Computed values

formula; symmetry; system; functional; remark; result
ramsdellite-type TiO2; -; electrons; r2SCAN with spin–orbit coupling; -; "Seebeck coefficient (1e+18 cm⁻³ doping, 900 K) -843 uV/K; Seebeck coefficient (1e+19 cm⁻³ doping, 900 K) -645 uV/K; Seebeck coefficient (1e+20 cm⁻³ doping, 900 K) -447 uV/K; Seebeck coefficient (1e+21 cm⁻³ doping, 900 K) -253 uV/K"
MgZnO2; Pna21, No. 33; electrons; HSE06 with spin–orbit coupling; -; "maximum power factor divided by relaxation time at 300 K 2.4 ×10¹⁰ W/(m K² s); maximum power factor divided by relaxation time at 600 K 6.6 ×10¹⁰ W/(m K² s); maximum power factor divided by relaxation time at 900 K 12 ×10¹⁰ W/(m K² s)"
Al2Se3; P3m1; at 300 K; r2SCAN+rVV10; -; "median mean free path of heat-carrying phonons 35 nm; median group speed of heat-conducting phonon modes 2.6 km s⁻¹; median τ of heat-carrying phonons 12 ps"
SrAl2Si2; P-3m1; -; r2SCAN meta-GGA; -; "Δa/a (%) per 1% ΔV/V 0.30; Δc/c (%) per 1% ΔV/V 0.40"
Ca2Al2Se5; P-3m1, No. 164; -; r2SCAN+rVV10; -; "root-mean-square displacement of Ca along one axis at 0 K 0.051 Å; root-mean-square displacement of Al along one axis at 0 K 0.054 Å; root-mean-square displacement of Se along one axis at 0 K 0.045 Å"
Rb2SnCl6; Fm-3m, No. 225; holes; r2SCAN with spin–orbit coupling; -; "Seebeck coefficient (1e+18 cm⁻³ doping, 300 K) 721 uV/K; Seebeck coefficient (1e+19 cm⁻³ doping, 300 K) 523 uV/K; Seebeck coefficient (1e+20 cm⁻³ doping, 300 K) 327 uV/K; Seebeck coefficient (1e+21 cm⁻³ doping, 300 K) 141 uV/K"
IrSe2F; C2/m, No. 12; at 600 K; r2SCAN meta-GGA; -; "phonon thermal conductivity (κph) 7.2 W/m-K; isotopically pure κph 7.3 W/m-K; polycrystalline lattice thermal conductivity (100 nm grain size) 4.8 W/m-K; lattice thermal diffusivity 3.3 mm²/s; CV 2.15 MJ/(m³ K); mode-heat-capacity-weighted average anharmonic linewidth as a percentage of frequency 2.2"
Nb3Sb(PO4)6; R3, No. 146; -; r2SCAN meta-GGA; without LO-TO splitting; top zone-centre optical mode 1234 cm⁻¹
BeGeAsP; Cc, No. 9; at 600 K; r2SCAN meta-GGA; -; "phonon thermal conductivity in the a direction inside one 100 nm grain 9.1 W/m-K; intragranular κ_lat along the b axis (grain size 100 nm) 8.4 W/m-K; κL along c in a single 100 nm grain 9.4 W/m-K"
BaPr2NiO5; Immm, No. 71; -; r2SCAN+U and HSE06; -; "electronic part of the relative permittivity (εel) 4.25; refractive index (RI) 2.06; linear birefringence 0.047; sub-bandgap reflectance 0.120; electronic polarizability αe 16.9 Å³ per formula unit; maximum polar LO phonon wavenumber 712 cm⁻¹"
Na2AgAs; Cmcm, No. 63; -; r2SCAN meta-GGA; -; "root-mean-square displacement of Na along one axis at 298 K 0.160 Å; root-mean-square displacement of Ag along one axis at 298 K 0.128 Å; root-mean-square displacement of As along one axis at 298 K 0.116 Å"
In2SeS2; I41md, No. 109; -; r2SCAN and r2SCAN+rVV10; -; εs 7.7
ErVO4; I41/a, No. 88; at 600 K; r2SCAN meta-GGA; -; "third-order force as a percentage of the second-order force for classical thermal displacements 20; percent of heat-carrying phonon scattering due to four-phonon processes 7; percentage of lattice thermal conductivity from wave-like tunnelling 16"
AgBO2; Cc, No. 9; -; r2SCAN meta-GGA; -; constant-volume specific heat capacity at 298 K 0.426 J/(g K)
ScSbO4; Cmmm, No. 65; holes; HSE06 with spin–orbit coupling; -; "Seebeck coefficient (1e+18 cm⁻³ doping, 600 K) 654 uV/K; Seebeck coefficient (1e+19 cm⁻³ doping, 600 K) 456 uV/K; Seebeck coefficient (1e+20 cm⁻³ doping, 600 K) 262 uV/K; Seebeck coefficient (1e+21 cm⁻³ doping, 600 K) 102 uV/K"
La2B8O15; P2/c, No. 13; -; r2SCAN meta-GGA; without LO-TO splitting; top zone-centre optical mode 1288 cm⁻¹
ZnCr2O4; Fd-3m, No. 227; at 300 K; r2SCAN+U; -; "median mean free path of heat-carrying phonons 240 nm; median group speed of heat-conducting phonon modes 3.7 km s⁻¹; median τ of heat-carrying phonons 53 ps"
Bi4Ti3O12; Pc, No. 7; at 300 K; r2SCAN meta-GGA; -; "a-axis lattice thermal conductivity 0.89 W/m-K; κ_lat (b axis) 1.5 W/m-K; LTC along the c-axis 1.6 W/m-K"
Ba3Ti2O7; Fmm2, No. 42; -; r2SCAN meta-GGA; -; constant-volume specific heat capacity at 298 K 0.398 J/(g K)
YScO2Se; P21/m; at 600 K; r2SCAN meta-GGA; -; "κ-weighted median phonon group velocity for transport along the most conductive direction 2.1 km s⁻¹; median τph (heat carriers, highest-κ direction) 2.6 ps"
Rb2HgSnTe4; I-42m, No. 121; electrons; r2SCAN with spin–orbit coupling; The undoped crystal's own electrons and holes change the coefficient by 10 μV/K or more up to 10¹⁸ per cm³ at 900 K, and the second set's often at heavier doping and lower temperature too. Those values hang on the gap, and on giving electrons and holes the same relaxation time. r2SCAN usually makes a gap too narrow. HSE06 gives these bands a gap of 1.00 eV; "maximum power factor divided by relaxation time at 300 K 5.8 ×10¹⁰ W/(m K² s); maximum power factor divided by relaxation time at 600 K 17 ×10¹⁰ W/(m K² s); maximum power factor divided by relaxation time at 900 K 24 ×10¹⁰ W/(m K² s)"
Zr2Ni2GaBi; I-42d; -; r2SCAN meta-GGA; -; "phonon free energy at 50 K 31 meV atom⁻¹; phonon free energy at 100 K 28 meV atom⁻¹; phonon free energy at 200 K 11 meV atom⁻¹; phonon free energy at 298 K -18 meV atom⁻¹; phonon free energy at 600 K -148 meV atom⁻¹; phonon free energy at 1000 K -380 meV atom⁻¹"
CuAlSeS; Cc, No. 9; electrons; HSE06 with spin–orbit coupling; -; "Seebeck coefficient (1e+18 cm⁻³ doping, 300 K) -289 uV/K; Seebeck coefficient (1e+19 cm⁻³ doping, 300 K) -118 uV/K; Seebeck coefficient (1e+20 cm⁻³ doping, 300 K) -56 uV/K"
MgGa2Te4; I-4; holes; r2SCAN with spin–orbit coupling; -; "maximum power factor divided by relaxation time at 300 K 7.4 ×10¹⁰ W/(m K² s); maximum power factor divided by relaxation time at 600 K 21 ×10¹⁰ W/(m K² s); maximum power factor divided by relaxation time at 900 K 35 ×10¹⁰ W/(m K² s)"